First-principles data

CaYPt2 (space group P4/mmm), +1.5% uniaxial strain along [001] / rSCAN (remark: doubtful) / mean Fermi velocity: 6.903 10⁵ m/s
LaTi2Al4 (space group I4/mmm) / DFT-r2SCAN / density: 4.212 g/cm³ / mean distance to the nearest neighbour: 2.783 Å / lattice constant a: 7.066 Å / lattice constant c: 5.409 Å / mean distance from the Ti site to its 10 nearest neighbours: 2.856 Å
Al2BP2As (space group P3m1), -0.5% biaxial strain in the (0001) plane / PET-MAD-S 1.6+D3(BJ) (machine-learned potential) / energy relative to the unstrained cell: 0.590 meV/atom / mean in-plane stress, positive in tension: -1.056 GPa
TiSi3O8 (space group C2/m) / DFT-PBEsol / volume: 8 Å³/atom
MnFe3 (space group P63/mmc) / DFT-HSE06 / computed band gap: 0.0 eV
antiperovskite Co3PdN / vdW-DF-cx / magnetic moment: 1.0 μB/atom
Pt3CuAl2 (space group P3m1) / DFT-PBEsol / bulk modulus: 181 GPa
Sr6STeSe4 (space group C2/m) / AM05 (remark: doubtful: it includes the strain energy of another functional's geometry) / formation energy: -2.0 eV/atom
Ru2Ni4Al3Ge3 (space group I4/mmm) / DFT-PBEsol / transverse speed of sound in a polycrystal: 2.632 km/s / elastic Debye temperature: 381.2 K
CaMnSiCO6 (space group R3) / GW (G₀W₀@r2SCAN) / computed band gap: 4.8 eV
TiRhAl2 (space group P4mm) / PET-OMat-S (machine-learned potential) / bulk modulus: 126 GPa
Pb2CrO4 (space group I4/mmm) / DFT-r2SCAN / volume: 13 Å³/atom
Ta3Nb (space group Fm-3m) / DFT-PBEsol / lowest optical phonon at the zone centre (negative if imaginary): 126.2 cm⁻¹ / electron-phonon coupling constant λ: 1.014 / electrons' mean free path at 300 K: 3.382 nm
IrRh7 (space group Fm-3m) / PBEsol+DMFT / largest lasting moment of a d shell in the paramagnet: 0.136 μB / largest instantaneous moment of a d shell: 1.316 μB / mass enhancement of the quasiparticles: 1.194
IrPtAl2 (space group Pmmm) / optB88-vdW / volume: 15 Å³/atom
Ca2RhLiN (space group P4/mmm) / PET-OMat-S (machine-learned potential) / formation energy: -0.5 eV/atom
LiLaSn2O6 (space group R3) / ωB97X / computed band gap: 9.0 eV
SrBiBS4 (space group C2/m), +2.4% biaxial strain in the (100) plane, other dimensions held / DFT-HSE06 / computed smallest direct gap: 2.809 eV
CsRbLi2Zn2O4 (space group C222), +1% uniaxial strain along [001] / DFT-PBEsol / static dielectric constant: 16
HfTa2V3C6 (space group P4/mmm) / DFT (LDA) (remark: doubtful: it includes the strain energy of another functional's geometry) / formation energy: -0.5 eV/atom
Ti4AuZn (space group P4/mmm) / DFT-HSE06 (remark: doubtful: it includes the strain energy of another functional's geometry) / formation energy: -0.3 eV/atom
Nb2PtAl3 (space group Cmmm), +2% biaxial strain in the (001) plane / HISS / lowest optical phonon at the zone centre (negative if imaginary): 52.85 cm⁻¹
In4NSbPAs (space group Cm) / MACE-MPA-0 (machine-learned potential) / shear modulus (Hill average): 22.69 GPa / Young's modulus (Hill average): 60.63 GPa / highest zone-centre vibration of the computed cell: 437.3 cm⁻¹ / energy of mixing from In4NP2As and In4NSb2As in the Cm structure: -14.41 meV/atom / Poisson's ratio (Hill average): 0.336 / Vickers hardness (empirical estimate): 3.427 GPa
CuAuSn2Sb2 (space group P-4m2) / SevenNet-0 (machine-learned potential) / highest zone-centre vibration of the computed cell: 106.8 cm⁻¹ / energy of mixing from AuSnSb and CuSnSb in the F-43m structure: 1.026 meV/atom